Formula  Space group  Case  Method  Remark  Result
Au2InBi  P-6m2  -  DFT-r2SCAN  -  average volume per atom 24.1 Å3/atom
lithium oxide LiO  Pnma  (001) surface plane, 12.3-Å-thick slab  HISS  -  ionization potential 5.69 eV
barium strontium telluride BaSrTe2  R3m  (11-20) surface plane, 9.4-Å-thick slab  r2SCAN+D4  -  calculated bandgap 2.23 eV
Zr-Au-In compound Zr3Au2In  P4/mmm  neutral zirconium vacancy (next to 4 Au, 4 In and 4 Zr), 24-atom cell, chemical potentials of the pure elements  r2SCAN+SOC  doubtful: it includes the strain energy of another functional's geometry  E_form 1.98 eV
calcium oxide CaO2  Immm  (001) surface plane, 6.8-Å-thick slab  optB88-vdW  -  electron affinity 2.63 eV
Zr6RuSn2  P-62m  -  DFT-r2SCAN  -  lattice constant a 8.058 Å; c lattice constant 3.503 Å
In3Ga2AlN6  P2  neutral N vacancy (next to 2 Ga and 2 In), 24-atom cell, from the pure elements  DFT-PBEsol  doubtful: it relaxed to a cell whose proportions differ from the given one's by over 8%  E_form 2.34 eV
La-Ce-In compound LaCe2In2  Imm2  -  DFT-r2SCAN  -  net magnetic moment μ 0.38 μB per atom
iron nickel arsenide FeNiAs  P-62m  cobalt on the nickel site, 1 in every 9 substituted  DFT-r2SCAN  not the ground state; doubtful  ΔE_sub 0.21 eV
InAuAs2  C2/m  (010) surface, 5.5 Å film  HISS  doubtful  mean density of states in a window of roughly ±0.2 eV centred on E_F 0.240 states/eV per atom
Zn2V3O8  C2/m  neutral O vacancy (site 1 of 3), 26-atom cell  r2SCAN+D3(BJ)-ATM  doubtful: the cells may be in different spin or electronic states, so their differences needn't come from the stated change  calculated largest eigenvalue gap in the neighborhood of the Fermi level 1.047 eV; calculated energy gap between occupied and unoccupied states 0.174 eV
MgGa2  I4/mmm  (110) surface, 8.6 Å film  PET-OMat-S (machine-learned potential)  -  surface energy per unit area 0.52 J m⁻²
Pt5Cu2Ga  Pbam  (100) surface, 13.4 Å film  DFT-r2SCAN  -  surface energy per unit area 1.93 J m⁻²
AcGaF6  R-3m  (11-20) surface, 3.6 Å film  DFT-r2SCAN  -  electron affinity 2.45 eV
potassium cadmium tin sulfide K2CdSnS4  I-4  (100) surface plane, 7.2-Å-thick slab  DFT-HSE06  -  calculated minimum direct band gap 2.962 eV
Sr2Ag6Sn  P-3m1  -  r2SCAN+D3(BJ)-ATM  -  calculated bandgap 0.00 eV